MoO<sub>2</sub>I<sub>2</sub>* + AlH<sub>2</sub>* → AlH<sub>2</sub>I* + MoO<sub>2</sub>I* on Mo(110)
functional: optB88-vdW//rev-vdW-DF2
remark: the same calculation in rev-vdW-DF2 missed its lab check; no saddle, and the path may rise further
E<sub>max</sub>(proposed path) − ΣE(separately adsorbed reactants): 1.11 eV

surface reaction AlH3Cl* + RuCl3* ⟶ RuHCl3* + AlH2Cl* on the Al-terminated RuAl(100) slab
functional: rev-vdW-DF2
remark: this method missed its lab check; a bond is so stretched that an adsorbate may be little more than its pieces; the barrier may be far too high, as the path may not begin at the reactant's lowest pose; no saddle was found on the path
E<sub>max</sub>(proposed path) − ΣE(separately adsorbed reactants): 0.82 eV

reaction Ir(CH2CHCHCH2)(Cp)* + O* → Ir(CH2CHCCH2)(Cp)* + OH* on Ir(111)
functional: optB88-vdW//rev-vdW-DF2
remark: the same calculation in rev-vdW-DF2 missed its lab check; a lower path, on which other bonds change too, may exist; no saddle was found on the path
E<sub>max</sub>(proposed path) − ΣE(separately adsorbed reactants): 0.51 eV

reaction RhCp(CO)2* + H* → Rh(CO)2* + CpH* on Rh(111) precovered with 12.7 H per nm², supercell area of 1.57 nm²
functional: r2SCAN+rVV10//rev-vdW-DF2
remark: the same calculation in rev-vdW-DF2 missed its lab check on clean surfaces' barriers; the barrier may be too high, as the path starts above the reactants' lowest state; no saddle was found on the path; the slab's lower magnetic state isn't used
E<sub>max</sub>(proposed path) − ΣE(separately adsorbed reactants): 2.73 eV